First-principles data

According to r2SCAN+rVV10, the (010) surface of Ga2AlBAs4 [Cm] (9.6 Å film) has an E_vac − E_VBM of 5.2 eV.
According to HSE06+D3(BJ), a neutral Cu-site vacancy (V_{Cu}) (11-fold site) in monoclinic copper(I) telluride (Cu2Te) [C2/m, #12] (supercell size: 24 atoms, chemical potential limit: Te-rich) (remark: doubtful: it includes the strain energy of another functional's geometry) has an energy of formation of 0.4 eV.
At the optB88-vdW level, rhombohedral Ca-Cu compound CaCu3 [R-3m, #166] shows a heat of formation of -0.1 eV atom⁻¹.
According to r2SCAN, cubic magnesium cadmium silicide (MgCd7Si4) [P-43m, #215] has a heat of formation of 0.2 eV atom⁻¹.
According to PBEsol, triclinic KHSe3 [P-1, #2] (remark: without LO-TO splitting) has a maximum zone-center phonon frequency (no LO-TO splitting) of 2110 cm-1.
According to r2SCAN, the (11-20) facet of rhombohedral GaInNAs [R3m, #160] (9.3 Å slab) has an E_vac − E_VBM of 4.8 eV.
At the HISS level, P substituting for O (next to 3 Sn) in Mn2Sn3O8 [C2/m] (1 in 16) (remark: doubtful) shows a calculated max. energy gap near E_F of 2.203 eV.
According to MACE-MPA-0 (machine-learned potential), tetragonal Ta-Pd-In-Ga compound TaPd9InGa [I4/mmm, #139] has an elastic stiffness constant C44 of 87.50 GPa, a maximum zone-centre vibrational frequency of the computational cell of 222.2 cm-1, a mixing energy relative to TaPd9Ga2 and TaPd9In2 in the I4/mmm structure of 5.884 meV per atom, a Voigt-Reuss-Hill Poisson ratio ν_VRH of 0.320, a longitudinal sound velocity v_l (polycrystalline) of 4.699 km/s and a transverse elastic wave velocity in the polycrystal of 2.419 km/s.
According to PBEsol, the (101) surface of Mn3Ni2 [P4/mmm] (10.8 Å film) (remark: doubtful) has a near-Fermi-level density of states (DOS, window half-width ≈ 0.2 eV) of 0.884 states/eV per atom, a spin polarization near E_F of -19.00 % and a largest on-site spin moment of 3.885 Bohr magnetons.
According to r2SCAN+D3(BJ)-ATM, a sheet of orthorhombic palladium tetrafluoride (PdF4) [Cmce, #64] (3-layer stack) has a cleavage energy of 0.3 J/m².
At the r2SCAN+D3(BJ) level, a Si-on-Al substitution (Si_{Al}) in trigonal rubidium lithium aluminum fluoride (Rb2LiAlF6) [P-3m1, #164] (sublattice concentration 1/6) shows a ΔE_sub of 6.0 eV.
According to BEEF-vdW, orthorhombic barium aluminum germanide (Ba3Al2Ge2) [Immm, #71] has a near-Fermi-level density of states (DOS, window half-width ≈ 0.2 eV) of 0.440 states/eV per atom.
According to HSE12s, a Mn-on-Cu substitution (Mn_{Cu}) (site 1 of 4) in trigonal Pd-Au-Cu-Sn compound PdAu2Cu4Sn5 [P3m1, #156] (sublattice concentration 1/12) (remark: doubtful) has a total spin moment m_s of the cell of 3.889 Bohr magnetons.
According to PET-MAD-S 1.6+D3(BJ) (machine-learned potential), monoclinic Al2S2Se [C2/m, #12] has a G_VRH of 22.31 GPa, a Hill-averaged Young's modulus of 55.61 GPa and a Voigt-Reuss-Hill Poisson ratio ν_VRH of 0.247.
According to PBEsol, B substituting for Ge (site 2 of 2) in SiGe2N4 [P21/m] (1 in 8) (remark: doubtful: the cell isn't fully relaxed) has a total spin moment m_s of the cell of 0.677 Bohr magnetons and a largest on-site spin moment of 0.172 Bohr magnetons.
At the MACE-MPA-0 (machine-learned potential) level, monoclinic hafnium tantalum molybdenum germanide (Hf4TaMo3Ge4) [Pm, #6] shows a heat of formation of -0.6 eV atom⁻¹.
At the PBEsol level, monoclinic indium aluminum arsenide (InAl5As6) [Pm, #6] shows a directionally averaged hole effective mass (harmonic mean) of 0.216 mₑ.
According to PBEsol, a neutral C-site vacancy (V_{C}) in hexagonal GaSc4C2Sb [P-6m2, #187] (vs. pure elements, 32 atoms/cell) has an energy of formation of 1.5 eV.
At the r2SCAN+rVV10 level, the (100) facet of orthorhombic Mg-Ni-Sn compound MgNiSn2 [Cmmm, #65] (6.9 Å slab) shows a vacuum work function of 4.3 eV.
At the optB88-vdW level, a K-on-La substitution (K_{La}) in tetragonal lanthanum palladium selenide (LaPd4Se2) [P4_2/mnm, #136] (sublattice concentration 1/4) (remark: doubtful) shows a ΔE_sub of 2.2 eV.
At the r2SCAN level, the (100) surface of Pd7AlGe2 [I4/mmm] (6.0 Å film) shows a vacuum work function of 4.7 eV.
According to SCAN+rVV10, a neutral Y interstitial in Mg3Y3PdAuCu [P3] (27-atom cell, from the pure elements) (remark: doubtful: it includes the strain energy of another functional's geometry) has an energy of formation of 2.8 eV.
At the PBEsol level, a neutral C vacancy (site 2 of 4) in Zr6NbMoC8 [C2/m] (48-atom cell, from the pure elements) shows an energy of formation of 0.7 eV.
At the WC level, the (100) facet of tetragonal NiLaBN [P4/nmm, #129] (3.7 Å slab) shows a vacuum work function of 2.2 eV.
At the LDA level, the (101) facet of tetragonal Y-Sc-Cu compound Y4ScCu5 [P4/mmm, #123] (13.3 Å slab) shows a vacuum work function of 3.7 eV.
According to AM05, Nb2Ru [P-3m1] has a near-Fermi-level density of states (DOS, window half-width ≈ 0.4 eV) of 0.632 states/eV per atom.
At the r2SCAN+D3(BJ) level, monoclinic AlGa3BAs5 [Cm, #8] shows a heat of formation of -0.3 eV atom⁻¹.
According to HSE03, a (110) film of cesium technetium bromide (Cs2TcBr6) (approximately 11 Å thick, indexed in the ordered unit cell, with I on the outermost Br sites) (remark: doubtful: the cells may be in different spin or electronic states, so their differences needn't come from the stated change) has a vacuum work function of 5.6 eV.
According to r2SCAN, Ga substituting for N in AgBC4N4 [P-43m] (1 in 16) has an a-axis length of 5.793 Å, a mean dopant–nearest-neighbour distance of 1.898 Å and a relative change in volume per atom of 2.276 %.
Experimentally, bulk Rh2O3 (Rh2O3-I, corundum, R-3c) has an optical gap of 1.22 eV (indirect, weak transition near 830 nm, reflectance). According to HSE06, the (100) surface of Rh2O3 [Pbcn] (14.5 Å film) has a calculated E_gap of 2.2 eV.
According to HSE06, a neutral Fr vacancy in Fr2LiInCl6 [Fm-3m] (30-atom cell) (remark: doubtful) has a total spin moment m_s of the cell of 1 Bohr magnetons.
According to CAM-B3LYP, a Ni-on-Ta substitution (Ni_{Ta}) in M-type lutetium tantalate [C2/c, #15] (sublattice concentration 1/4) has a calculated gap between the highest occupied and lowest unoccupied levels of 3.648 eV, a total spin moment m_s of the cell of 1 Bohr magnetons and a largest on-site spin moment of 0.475 Bohr magnetons.